Computed values

According to optB88-vdW//rev-vdW-DF2, SiH3SiH2SiH2* → SiH2SiH2* + SiH3* over Ni-terminated δ-Ni2Si (100) (b < a < c) (remark: not checked against measurements; an adsorbate has partly split) has a Δ_rE for separately adsorbed species of -0.59 eV.
At the ωB97M-V//r2SCAN+rVV10 level, the reaction [C2H3O2]* + Mo(NtBu)2(NMe2)2 → NMe2* + [C2H3O2]Mo(NtBu)2(NMe2) (Mo(NtBu)2(NMe2)2 = bis(tert-butylimido)bis(dimethylamido)molybdenum) at a full inhibitor layer of acetic acid (bound by AcOH + OH* → C2H3O2* + H2O; 3.4 per nm²), less one molecule per cell, on a-SiO2 slab with 4.1 surface OH per nm² (1.45 nm² periodic slab model) (remark: not checked against measurements; one patch of a glass that a learned potential made; the separated products may be too high; the slab has a lower form) shows a reaction energy between isolated reactants and isolated products of 0.01 eV.
According to RPBE//rev-vdW-DF2, the reaction Cu(P(CH3)3)(acac)* + H* → Cu(P(CH3)3)* + Hacac* on Al-terminated θ-CuAl2(001) (Hacac: acetylacetone (enol), acac: acetylacetonate) (remark: this method puts whole depositions too far uphill; a bond is so stretched that an adsorbate may be little more than its pieces) has a Δ_rE for separately adsorbed species of -0.11 eV.
According to optB88-vdW//rev-vdW-DF2, the bond scission of adsorbed SiHF3 that gives SiHF2* and F* on molybdenum (110) (remark: not checked against measurements) has a Δ_rE for separately adsorbed species of -1.16 eV.
At the rev-vdW-DF2 level, the dissociation of adsorbed SiCl3F into adsorbed SiCl2F and adsorbed Cl on the Ru/Si-terminated (110) surface of CsCl-type RuSi (remark: not checked against measurements) shows a Δ_rE for separately adsorbed species of -1.00 eV.
At the ωB97M-V//r2SCAN+rVV10 level, the reaction OH* + BuSH → SBu* + H2O (BuSH = butanethiol) on hydroxylated hexagonal La2O3(0001), with 10.0 OH per nm² (1.20 nm² cell) (remark: not checked against measurements; the slab has a lower form; the surface has many forms, and lower ones may exist) shows a reaction energy before product desorption, relative to the separated reactants of -1.04 eV, a reaction energy between isolated reactants and isolated products of -0.32 eV and a by-product desorption energy of 0.71 eV.
At the optB88-vdW//r2SCAN+rVV10 level, the reaction Hf(MeCp)2Me(OMe) → C14H19HfO* + H* (by C-H scission; Hf(MeCp)2Me(OMe) = methoxo(methyl)bis(methylcyclopentadienyl)hafnium) at a full inhibitor layer of trimethoxy(propyl)silane (bound by Si(nPr)(OMe)3 → SiC6H15O3* + ½ H2; 1.9 per nm²), less one molecule per cell, on bare Ru(0001) (1.57 nm² cell) (remark: not checked against measurements; other bonds change too) shows a reaction energy before product desorption, relative to the separated reactants of -1.56 eV.
At the optB88-vdW//rev-vdW-DF2 level, SiHF2(ads) → SiF2(ads) + H(ads) on CoSi2(110) with mixed Co/Si termination (remark: not checked against measurements) shows a Δ_rE for separately adsorbed species of 0.08 eV.
According to r2SCAN+rVV10//rev-vdW-DF2, the reaction Sc(acac)* → Sc* + acac* on Sc/Si-terminated ScSi(010) (axes c < a < b) (acac: acetylacetonate) (remark: this method puts whole depositions too far uphill; the program warned about an electronic state) has a Δ_rE for separately adsorbed species of 2.45 eV.
According to r2SCAN+rVV10, the reaction pyridine → C5H4N* + H* (by C-H scission) on bare W(110) (1.13 nm² cell) (remark: not checked against measurements) has a reaction energy before product desorption, relative to the separated reactants of -3.61 eV.
At the r2SCAN+rVV10//rev-vdW-DF2 level, the reaction Si2H6* → SiH3SiH2* + H* on Ir(111) precovered with 13.6 F per nm² (1.03 nm² cell) (remark: not checked against measurements; an adsorbed state may be short-lived; it may split as it lands) shows a Δ_rE for separately adsorbed species of -0.16 eV.
According to ωB97M-V//r2SCAN+rVV10, the reaction Si-H* + AcOH → Si-OAc* + H2 (AcOH = acetic acid) on Si(100)-(2×1), with one H on each dimer atom (1.18 nm² cell) (remark: not checked against measurements) has a reaction energy before product desorption, relative to the separated reactants of -0.81 eV, a reaction energy between isolated reactants and isolated products of -0.74 eV and a by-product desorption energy of 0.07 eV.
According to optB88-vdW//r2SCAN+rVV10, the reaction Ru(tmm)(CO)3 → Ru(tmm)(CO)2* + CO (Ru(tmm)(CO)3 = tricarbonyl(trimethylenemethane)ruthenium) at a full inhibitor layer of acetic acid (bound by AcOH + OH* → C2H3O2* + H2O; 3.9 per nm²), less one molecule per cell, on amorphous Ta2O5 with 4.7 OH per nm² (1.27 nm² cell) (remark: not checked against measurements; one patch of a glass that a learned potential made; other bonds change too; the slab has a lower form) has a reaction energy before product desorption, relative to the separated reactants of 0.14 eV and a reaction energy between isolated reactants and isolated products of 0.33 eV.
At the rev-vdW-DF2 level, SiCl3(ads) → SiCl2(ads) + Cl(ads) on TiSi(210) (Si termination, b < c < a setting) (remark: not checked against measurements) shows a Δ_rE for separately adsorbed species of -0.13 eV.
At the RPBE//r2SCAN+rVV10 level, the reaction HCOOH → O2CH* + H* (by O-H scission, with the H going to the surface's N) on TiN (100), bare (1.16 nm² periodic slab model) (remark: not checked against measurements) shows a reaction energy before product desorption, relative to the separated reactants of -0.78 eV.
At the RPBE//rev-vdW-DF2 level, CCHCHCHCC(ads) → CCCHCHCC(ads) + H(ads) on NiAl(110) with mixed Al/Ni termination (remark: not checked against measurements) shows a Δ_rE for separately adsorbed species of 0.47 eV.